Within ωB97X-D3(BJ), gaseous TaF4(OtBu)⁻ (doublet, anion of: (tert-butoxo)tetrafluorotantalum) is found to have a smallest tantalum–fluorine internuclear separation (central atom to ligand) of 1.933 angstrom, a largest Ta–F separation between centre and ligand of 1.980 angstrom, an internuclear separation R(Ta–O) of 1.950 angstrom, a smallest angle between two Ta–F bonds at the same Ta atom of 85 °, a widest angle at tantalum between two Ta–F bonds of 158 ° and a smallest ∠(F–Ta–O) of 86 °.

the reaction Al(acac)(CH3)2* → Al(CH3)2* + acac* on Mo(110) (acac: acetylacetonate) was studied in r2SCAN+rVV10//rev-vdW-DF2 (remark: this method puts whole depositions too far uphill), where its surface reaction energy ΔE, each adsorbate in its own cell equals 0.45 eV.

the gas-phase dissociation n-C6H14⁺ → CH3CHCH2CH2CH2CH3⁺ + H (parent molecule: hexane) was studied in ωB97M-V//ωB97X-D3(BJ) (remark: not checked against measurements), where its dissociation energy D_0 equals 1.19 eV.

gaseous Os(OH)2⁺ (doublet, cation of: dihydroxoosmium) was studied in r2SCAN-D4//ωB97X-D3(BJ) (remark: a ground state's spin is unsure), where its electronic spin-state splitting E_quartet − E_doublet equals 0.05 eV.

Zr substituting for Al at the Σ3 (112)[1-10] symmetric tilt grain boundary in CsCl-type NiAl (one solute atom per 0.80 nm²) was studied in GGA-PBEsol (remark: not checked against measurements), where its Rice-Wang embrittlement energy per solute atom, signed negative for embrittlers and positive for cohesion enhancers, solute at its lowest-energy site on either fracture surface equals -0.57 eV.

Within r²SCAN, a Si dangling bond bonded to two O atoms and one Si atom near the interface between SiO2 and Si(110) (1.4 Å into the amorphous SiO2 from interface 1, total charge 0, reaction: Si• + NH3 → Si-NH2 + H) (remark: one path at one site in one model; the released atom ends up bonded, not free; an end point may not be fully relaxed; the path dips below its end; not checked against measurements) is found to have an energy change of the reaction (products minus reactants) of -0.51 eV.

A free-standing 1.46 nm thick (100) film of PtAl (P213) (12 atomic layers, both faces Al/Pt-terminated and cut 0.92 Å above the next Al/Pt layer, 300 K, current along the less conductive in-plane <100> axis) was studied in RPBE on rescaled r2SCAN geometries (remark: not checked against measurements), where its ballistic electrical conductance per unit width with a rigid -0.2 eV shift of the Fermi level equals 4.88 G₀/nm, its ballistic electrical conductance per unit width with a rigid -0.1 eV shift of the Fermi level equals 5.27 G₀/nm, its ballistic electrical conductance per unit width with a rigid +0.1 eV shift of the Fermi level equals 5.26 G₀/nm and its ballistic electrical conductance per unit width with a rigid +0.2 eV shift of the Fermi level equals 6.16 G₀/nm.

Within GGA-PBEsol, Ru(0001)/TaN(111)(7 atomic planes, N-terminated, rock salt)/Ru(0001), with hcp Ru on both sides (stack listed bottom to top, 4:3:4 surface unit cells, maximum strain 0.3%, twist between close-packed rows of successive crystals 30° then 30°) (remark: the same calculation in r2SCAN missed its lab check; an idealized interface) is found to have a work of adhesion between the TaN and the upper Ru of 2.14 J m⁻².

Within r²SCAN, a Ga atom (bonded to 5 O; 3.79 Å from the defect) at an O vacancy holding one H (charge -1; as H on metal; the missing O was bonded to 2 Ga and 2 Zn; nearest metals Ga at 1.3 Å, Zn at 1.8 Å, Zn at 2.1 Å, Zn at 3.2 Å and Zn at 3.4 Å) in a-Ga-Zn-O (cation ratio Ga:Zn = 1:1) (remark: such values missed their lab check; a learned potential made the glass; metals trap two of the electrons, and in HSE06 such forms are almost never as stable as charge +1) is found to have a gallium-71 quadrupolar coupling C_Q of 21.0 MHz and an asymmetry ηQ of the quadrupole coupling tensor of 0.16.

Within r²SCAN, Rh self-diffusion along the coincidence interface of Rh(111) with β-Si3N4(0001) (matched at 25:3 surface cells, rotated by 30°, Si3N4 strained by 2% and 2%) (remark: this method missed its lab check; an idealized interface) is found to have a vacancy formation energy of Rh of 0.74 eV and an energy of formation of a Rh self-interstitial of 1.27 eV.

the dissociation of adsorbed Al(N(CH3)2)Cl2 into adsorbed Al(N(CH3)2)Cl and Cl on Al/Co-terminated CoAl(110) was studied in rev-vdW-DF2, where its TS Al···Cl distance (bond cleavage) equals 2.58 angstrom, its absolute value of the transition-state imaginary frequency, frozen slab equals 63 cm⁻¹, its q_ads(TS), net Bader charge equals -0.34 e and its zero-point energy correction to the forward activation energy equals -0.01 eV.

Within r2SCAN+rVV10, Y-doped tetragonal (P42/nmc) HfO2 with Y on 6.25% of cation sites and compensating vacancies on 1.56% of O sites (in-plane lattice fixed to the polar phase's (001) plane at -2% biaxial strain, most stable orientation of this phase, one Hf30Y2O63 special quasirandom structure) is found to have an ECN of Y of 7.8, a mean Y bond length of 2.299 angstrom, an ECN of Hf of 6.8, a mean Hf bond length of 2.132 angstrom, an ECN of O of 3.5 and a mean O bond length of 2.142 angstrom.

An O atom (neighbours Ga at 1.90 Å (which has 4 O), Zn at 1.96 Å (3 O), Zn at 2.03 Å (5 O), Zn at 2.07 Å (3 O); 2.93 Å from the defect) at an O vacancy (charge 0; the missing O was bonded to 1 Ga and 3 Zn; nearest metals Ga at 1.6 Å, Zn at 1.6 Å, Zn at 1.9 Å, Zn at 2.5 Å and Zn at 3.3 Å) in amorphous In-Ga-Zn oxide (In:Ga:Zn = 1:3:6) was studied in HSE06 on r2SCAN geometries (remark: such values missed their lab check; a learned potential made the glass), where its ¹⁷O QCC (C_Q) equals 3.22 MHz and its asymmetry ηQ of the quadrupole coupling tensor equals 0.73.

the gas-phase reaction Ta(NtBu)(NEtMe)3 + H2 → Ta(NtBu)H(NEtMe)2 + HNEtMe was studied in transition-state theory on PBE0-D3(BJ) (remark: not checked against measurements), where its lg(k′/s⁻¹) at 200 °C and 100 Pa coreactant partial pressure, pseudo-first-order equals -6.7, its lg(k′/s⁻¹) at 300 °C and 100 Pa coreactant partial pressure, pseudo-first-order equals -4.9 and its lg(k′/s⁻¹) at 400 °C and 100 Pa coreactant partial pressure, pseudo-first-order equals -3.6.

Dy-doped rutile TiO2 with 2 Dy replacing Ti and 1 O vacancy per 12 formula units (stress-free P1 phase, most stable arrangement tested, ideal rutile frame with a ≤ b, single-domain state at fixed strain and 0 K) was studied in r2SCAN+rVV10 with PBEsol's Born charges and ε∞ (remark: this method missed its lab check; the rutile cell is partly reconstructed; the rutile cell can't hold a distortion that may lower it; functionals disagree over twofold along one direction; the cell is polar, so this may be a frozen ferroelectric's response; undoped rutile TiO2 comes out much too soft), where its min. principal dielectric constant (static) equals 22.0, its intermediate principal value of the static permittivity tensor equals 52.0 and its largest eigenvalue of the static dielectric tensor equals 64.8.

Si self-diffusion along the Σ5 (310)[001] symmetric tilt grain boundary in diamond-cubic Si (charge state 0) was studied in r²SCAN (remark: not checked against measurements; a lower path may exist), where its Si vacancy migration energy along [1-30] equals 1.54 eV, its Em^SIA along [001] for Si equals 0.51 eV and its Em^SIA along [1-30] for Si equals 0.43 eV.

Co_5/F-TiN(111) (full F layer on the next N sites) (most stable three-dimensional or standing geometry) was studied in r2SCAN+rVV10 (remark: an idealized termination), where its shortest Co-Co distance in the cluster equals 2.26 angstrom, its shortest interatomic distance to F in the surface equals 2.05 angstrom, its cluster net charge from Bader analysis equals 0.74 e, its net Hirshfeld spin moment of the cluster equals 10.1 μB and its adhesion energy relative to the free cluster frozen in its supported geometry (positive = bound) equals 0.79 eV.

Within a collision-limit estimate on ωB97M-V//PBE0-D3(BJ), the gas-phase reaction NbF4(OiPr) → NbF4 + OiPr (remark: not checked against measurements) is found to have a log10 of an upper bound on the high-pressure rate constant in s⁻¹ at 200 °C of -23.4, a log10 of an upper bound on the high-pressure rate constant in s⁻¹ at 300 °C of -15.9 and a log10 of an upper bound on the high-pressure rate constant in s⁻¹ at 400 °C of -10.7.

Within HSE06-D3(BJ)//r2SCAN+rVV10, the reaction [C4H9O3P]H* + MoF6 → [C4H9O3P]MoF5* + HF at a full inhibitor layer of butylphosphonic acid (bound by BuPO3H2 + OH* → PC4H10O3* + H2O; 5.4 per nm²) on amorphous Al2O3 with 7.2 OH/nm² (1.11 nm² surface unit cell) (remark: not checked against measurements; one patch of a glass that a learned potential made; the reference layer relaxed to a lower form; the slab has a lower form) is found to have a ΔETS (vs. separated reactants) of 1.40 eV, a ΔE‡ (from the adsorbed state) of 1.77 eV, an E(adsorbed products) − E(separated reactants) of 0.65 eV and a net reaction energy with reactants and products at infinite separation of 0.51 eV.

The reaction AcOH → OAc* + H* (by O-H scission, with further changes of bonds; AcOH = acetic acid) on clean TiSi2(001) with the C54 structure (1.57 nm² surface unit cell) was studied in optB88-vdW//r2SCAN+rVV10 (remark: r2SCAN+rVV10 missed its lab check on barriers; its electronic state is in doubt; other bonds change too; the slab has a lower form), where its ΔETS (vs. separated reactants) equals -1.25 eV.

Within r2SCAN+rVV10, SiH4 adsorbed on hydroxylated monoclinic ZrO2(-111), with 4.5 bridging OH per nm² (coverage 0.75 per nm², intact) (remark: a bond of the surface opens) is found to have a shortest H(adsorbate)-Zr(surface) bond length of 2.04 angstrom, a shortest Si(adsorbate)-O(surface) bond length of 1.81 angstrom and a largest change in d(Si–H) from the free to the adsorbed molecule of 0.224 angstrom.

the gas-phase dissociative electron attachment e⁻ + AlMe(SMe) → Al(SMe) + CH3⁻ was studied in r2SCAN-D4//ωB97X-D3(BJ) (remark: not checked against measurements), where its 0 K thermochemical threshold energy equals 1.98 eV.

Within r2SCAN on r2SCAN+rVV10 geometries, a Co atom (in C3H2CoNO4; bonded to H, 3 C and N, and to Ru of the surface) of reacted Co(CO)3(NO) (turned into C3HCoNO4 (with H from the slab, on H and Ru)) on Ru(0001) with 1 ML of H in fcc sites (adsorbed at a surface density of 0.99 × 10¹⁴ per cm²) (remark: other products may be lower) is found to have a ground-state Bader charge of Co of 0.66 e, a Co Bader charge (core-hole state, incl. hole charge) of 0.50 e and a ΔN_Bader of the adsorbate (core-hole state minus ground state, overestimates charge transfer) of 0.89.

a single gas-phase pair of neutral Zn and Ir atoms (lowest electronic state found, head-on collision, vs. center-of-mass energy) was studied in scalar-relativistic PBE0 (remark: not checked against measurements), where its distance of closest approach r0 at E = 300 eV equals 0.881 angstrom, its distance of closest approach r0 at E = 1000 eV equals 0.660 angstrom and its distance of closest approach r0 at E = 3000 eV equals 0.4872 angstrom.

the third intermediate in the aqueous cleavage of the Ti-N bond of Ti(OOH)(OH)2-NHTi(OH)3 (a cluster model of titanium nitride in peroxide) by HO2⁻ (keeping its O-O bond) (3 further explicit waters, etchant at 1 mol/L, a path on which the metal first binds the new group; at this point: with the bond whole and a new group other than water on the metal) was studied in B3LYP-D4/C-PCM, where its internuclear distance of the scissile Ti–N bond to the leaving group equals 2.170 angstrom.

the gas-phase protolysis RuCp2 + CH3OH → Ru(CH3O)Cp + CpH was studied in transition-state theory with Eckart tunneling on ωB97M-V//ωB97X-D3(BJ) (remark: this method missed its lab check on rates), where its log10(k∞/k_coll) at 100 °C equals -33.3, its log10(k∞/k_coll) at 200 °C equals -27.0, its log10(k∞/k_coll) at 300 °C equals -23.0 and its log10(k∞/k_coll) at 400 °C equals -20.2.

Within r²SCAN, an In atom (bonded to 5 O; 3.55 Å from the defect) at an O vacancy (charge 0; the missing O was bonded to 1 In, 1 Ga and 2 Zn; nearest metals Ga at 1.5 Å, In at 1.9 Å, Zn at 2.2 Å, Zn at 2.5 Å and In at 3.5 Å) in amorphous phase of InGaZnO4 (270 K/ps quench) (remark: not checked against measurements; a learned potential made the glass; with the core hole its sign may differ) is found to have an initial-state In 1s core-level binding energy shift relative to the In average in the defect-free film of 0.33 eV and an initial-state contribution to the In 1s binding energy shift, referenced to the same atom with no defect present of -0.01 eV.

Within PBE0-D3(BJ)//ωB97X-D3(BJ), the gas-phase dissociation GeMe3(CH2tBu) → GeMe2(CH2tBu) + CH3 (remark: not checked against measurements) is found to have a bond dissociation energy at 0 K of 3.27 eV.

Within ωB97M-V//ωB97X-D3(BJ), gaseous MoO2FCl (name: chlorofluorodioxomolybdenum) is found to have a Mo 4d character of the excess-electron orbital in the relaxed anion of 61 %, an O 2p character of the excess-electron orbital in the relaxed anion of 16 %, a Cl 3p character of the excess-electron orbital in the relaxed anion of 8 %, a F 2p character of the excess-electron orbital in the relaxed anion of 6 %, an excess-electron MO fraction outside the free atoms' occupied AO shells (optimized anion) of 6 % and a root-mean-square radius of the excess electron's orbital at the optimized anion geometry of 1.5 angstrom.

Si on Y's site in cubic Y2O3 (Ia-3) (charge +1, C2 symmetry, local vibrational mode: the 3rd highest of 4) was studied in RPBE at r2SCAN's lattice (remark: its lab check passed, but had no case like this), where its harmonic wavenumber ν̃ equals 738 cm⁻¹.

Within harmonic transition-state theory on RPBE//rev-vdW-DF2, the reaction Rh(MeCp)* → Rh* + (MeCp)* on Rh(111) (remark: DFT didn't follow the whole path) is found to have a log10 of the rate constant of the forward reaction in s⁻¹ at 200 °C of -5.0, a log10 of the rate constant of the forward reaction in s⁻¹ at 300 °C of -2.1, a log10 of the rate constant of the forward reaction in s⁻¹ at 400 °C of 0.0 and a log10 of the backward rate constant in site⁻¹ s⁻¹ at 300 °C and unit coverages of 5.9.

an individual Mo adatom on Cu(100) at +1.5% (tensile) in-plane biaxial strain was studied in r2SCAN+rVV10, where its energy change on exchange with a surface atom equals -0.554 eV.